{"compound": "t-ZrO2(101) on t-HfO2(101)", "method": "r2SCAN+rVV10 with HSE06 band edges", "valence band step from HfO2 to ZrO2 [eV]": -0.09, "conduction band step from HfO2 to ZrO2 [eV]": -0.70}
{"compound": "cubic ZnS(110) on MgSiN2(010)", "method": "r2SCAN+rVV10 with HSE06 band edges", "valence band step from MgSiN2 to ZnS [eV]": 0.46, "conduction band step from MgSiN2 to ZnS [eV]": -1.73}
{"compound": "NiCl2(0001) on Mg4Ta2O9(0001)", "method": "r2SCAN+rVV10 with HSE06 band edges", "valence band step from Mg4Ta2O9 to NiCl2 [eV]": -1.88, "conduction band step from Mg4Ta2O9 to NiCl2 [eV]": -3.53}
{"compound": "t-ZrO2(100) on GeS(001)", "method": "r2SCAN+rVV10 with HSE06 band edges", "valence band step from GeS to ZrO2 [eV]": -2.66, "conduction band step from GeS to ZrO2 [eV]": 1.35}
{"compound": "SrWO4(101) on rhombohedral InSe(0001)", "method": "r2SCAN+rVV10 with HSE06 band edges", "valence band step from InSe to SrWO4 [eV]": -1.18, "conduction band step from InSe to SrWO4 [eV]": 3.64}
{"compound": "CuCl(100) on GaP(100), fit 2", "method": "HSE06", "remark": "this method missed its lab check", "valence band step from GaP to CuCl [eV]": 0.36, "conduction band step from GaP to CuCl [eV]": 0.50}
{"compound": "BeTe(110) on trigonal Si3N4(10-10)", "method": "r2SCAN+rVV10 with HSE06 band edges", "valence band step from Si3N4 to BeTe [eV]": 3.25, "conduction band step from Si3N4 to BeTe [eV]": -0.51}
{"compound": "P63/mmc MgMoN2(10-12) on Amm2 BaTiO3(100)", "method": "r2SCAN+rVV10 with HSE06 band edges", "valence band step from BaTiO3 to MgMoN2 [eV]": 3.12, "conduction band step from BaTiO3 to MgMoN2 [eV]": 0.88}
{"compound": "rhombohedral CuAlO2(01-12) on BaGeO3(001)", "method": "r2SCAN+rVV10 with HSE06 band edges", "valence band step from BaGeO3 to CuAlO2 [eV]": 2.58, "conduction band step from BaGeO3 to CuAlO2 [eV]": 0.57}
{"compound": "CuAlS2(103) on Sr2Ge(100)", "method": "r2SCAN+rVV10 with HSE06 band edges", "valence band step from Sr2Ge to CuAlS2 [eV]": -1.15, "conduction band step from Sr2Ge to CuAlS2 [eV]": 1.20}
{"compound": "P21/c HfO2(10-1) on P-3m1 BaMg2P2(10-11)", "method": "r2SCAN+rVV10 with HSE06 band edges", "valence band step from BaMg2P2 to HfO2 [eV]": -2.92, "conduction band step from BaMg2P2 to HfO2 [eV]": 0.99}
{"compound": "AlInAs2(100) [zincblende (110)] on ZnSnP2(110)", "method": "r2SCAN+rVV10 with HSE06 band edges", "remark": "not checked against measurements", "valence band step from ZnSnP2 to AlInAs2 [eV]": 0.25, "conduction band step from ZnSnP2 to AlInAs2 [eV]": -0.06}
{"compound": "AlInAs2(112) [zincblende (110)] on InAs(110), fit 2", "method": "r2SCAN+rVV10", "remark": "not checked against measurements", "valence band step from InAs to AlInAs2 [eV]": -0.21, "conduction band step from InAs to AlInAs2 [eV]": 0.89}
{"compound": "InGaSb2(100) [zincblende (110)] on ZnSe(110)", "method": "r2SCAN+rVV10 with HSE06 band edges", "valence band step from ZnSe to InGaSb2 [eV]": 1.32, "conduction band step from ZnSe to InGaSb2 [eV]": -0.91}
{"compound": "CsS(011) on Zr3GeO8(101)", "method": "r2SCAN+rVV10 with HSE06 band edges", "valence band step from Zr3GeO8 to CsS [eV]": 2.07, "conduction band step from Zr3GeO8 to CsS [eV]": -0.94}
{"compound": "Cs2TeBr6(100) on Cu3VSe4(100)", "method": "r2SCAN+rVV10 with HSE06 band edges", "valence band step from Cu3VSe4 to Cs2TeBr6 [eV]": -1.24, "conduction band step from Cu3VSe4 to Cs2TeBr6 [eV]": -0.50}